Formula & Symmetry & Case & Theory & Remark & Result \\
\hline
β-MoB2 & R-3m & Sc substituting for Mo, 1 in 8 & rev-vdW-DF2 & - & electronic density of states near the Fermi level (within about 0.4 eV) 0.255 states/eV per atom \\
tetragonal Pb₂Sn₂SSe₃(110) & #99 & 9.0 Å thin film & PBEsol & - & mean nearest-neighbour distance 2.795 Å; slab thickness between the outermost nuclei 5.944 Å; shortest interatomic distance 2.597 Å \\
rhombohedral ZnIrF₆ & #148 & Ir_{Zn}[0], 32-atom supercell, referenced to the pure elements & PBEsol & - & energy of formation 3.98 eV \\
Ti4Nb3N7 & C2/m & neutral Ti vacancy (site 2 of 2), 42-atom cell & HSE06 & - & electronic density of states near the Fermi level (within about 0.4 eV) 0.261 states/eV per atom \\
cubic V₆MnIn & #200 & - & HSE06 & - & electronic density of states near the Fermi level (within about 0.4 eV) 0.684 states/eV per atom \\
tetragonal Hf₄NbZn₅(101) & #123 & 9.8 Å thin film & HSE06 & - & calculated energy band gap 0.00 eV \\
rhombohedral YScO₃(101̄1) & #148 & 13.6 Å thin film & HSE03+SOC & doubtful: it includes the strain energy of another functional's geometry & surface formation energy 1.73 J m⁻² \\
tetragonal Ca₆LaTe₈ & #139 & - & r2SCAN+SOC & - & electronic density of states near the Fermi level (within about 0.4 eV) 0.323 states/eV per atom \\
orthorhombic La₄HF₃Cl₈ & #44 & - & HSE06+D3 & - & mean F–neighbor distance (3 nearest neighbors) 2.392 Å \\
tetragonal Sc₅IrPt₄ & #123 & - & PET-OMat-S (machine-learned potential) & doubtful: the cell is unstable against strain in DFT & Voigt–Reuss–Hill shear modulus 40.52 GPa; E_VRH 110.7 GPa; second-order elastic constant C11 165.8 GPa; second-order elastic constant C12 122.2 GPa; second-order elastic constant C13 122.6 GPa; second-order elastic constant C33 175.0 GPa \\
trigonal Ni₂AuInSb & #156 & Bi_{Sb}, 1 of 6 replaced & PBEsol & - & electronic density of states near the Fermi level (within about 0.4 eV) 0.440 states/eV per atom \\
trigonal ScCo₂ZnGe₂ & #164 & - & MACE-MPA-0 (machine-learned potential) & - & incompressibility 112 GPa \\
cubic Nb₃Al₂C & #213 & - & PBEsol & - & ΔEf -0.51 eV per atom \\
trigonal Hf₆NiTe₂ & #157 & Va_{Hf}[0] (11-fold site), supercell of 27 atoms & HISS & - & electronic density of states near the Fermi level (within about 0.4 eV) 0.453 states/eV per atom \\
hexagonal CoGa₂Al₆(101̄0) & #189 & 11.8 Å thin film & HSE06 & - & calculated energy band gap 0.00 eV \\
InGaAs2 & I-42d & (110) surface, 10.4 Å film & HSEsol & - & VBM depth below vacuum 5.32 eV \\
rhombohedral SnAsTe₃ & #160 & - & rVV10 & - & cell volume per atom 31.4 Å3/atom \\
tetragonal Y₂IrPdC & #123 & Lu_{Y}, 1 of 12 replaced & AM05 & - & electronic density of states near the Fermi level (within about 0.4 eV) 0.418 states/eV per atom \\
orthorhombic Zn₆Hg₂S₆TeSe & #44 & - & PBEsol & - & ΔEf -0.59 eV per atom \\
orthorhombic InGa₂NAs₂ & #44 & Si_{Ga} (next to 4 As), 25% Si-doped & r2SCAN & - & unit cell dimension a 3.795 Å; b-axis lattice constant 3.851 Å; c-axis lattice parameter 16.42 Å; average of the 4 shortest interatomic distances from the doping site 2.352 Å; relative variation of the volume per atom -0.001 % \\
tetragonal YB₄ & #127 & Cl_{B} (site 2 of 3), 1 of 32 replaced & PET-OMAD-S (machine-learned potential) & - & substitutional energy 4.81 eV \\
brucite-type H₂CoO₂ & - & sheet, 3L & rMGGAC & - & DOS spin polarization near EF -100 %; largest atomic spin magnetic moment 2.760 μB \\
rhombohedral BiAsSe₃ & #160 & sheet, 1L & HISS & - & calculated Eg^dir 1.768 eV \\
tetragonal Co₂Pt₂NiAl(110) & #99 & 3.8 Å thin film & LDA & - & work function φ 5.04 eV \\
rhombohedral MoAgCl₆ & #148 & - & HSE06 & - & largest atomic spin magnetic moment 0.912 μB \\
tetragonal MoCo₃Al₂ & #123 & - & r2SCAN+rVV10 & - & electronic density of states near the Fermi level (within about 0.4 eV) 0.498 states/eV per atom \\
BeZnS2 & Cm & (010) surface, 3.6 Å film & HISS & doubtful: it includes the strain energy of another functional's geometry & surface formation energy 0.41 J m⁻² \\
orthorhombic AgCu₅(010) & #38 & 6.6 Å thin film & MACE-MPA-0 (machine-learned potential) & - & surface formation energy 1.21 J m⁻² \\
trigonal HfV₃Al₂C₂ & #156 & - & r2SCAN & - & electronic density of states near the Fermi level (within about 0.4 eV) 0.503 states/eV per atom \\
CuSn2 & Pnma & - & r2SCAN+SOC & - & electronic density of states near the Fermi level (within about 0.4 eV) 0.378 states/eV per atom \\
orthorhombic ordered In₀.₅Ga₀.₅Se & #25 & Cd_{Ga} (site 2 of 2), 1 of 8 replaced & r2SCAN+D3(BJ) & - & unit cell dimension a 3.925 Å; b-axis lattice constant 16.23 Å; c-axis lattice parameter 6.827 Å; average of the 4 shortest interatomic distances from the doping site 2.629 Å; relative variation of the volume per atom -0.096 % \\
trigonal CaMgGe & #157 & - & r2SCAN & - & calculated highest occupied to lowest unoccupied eigenvalue gap 0.086 eV \\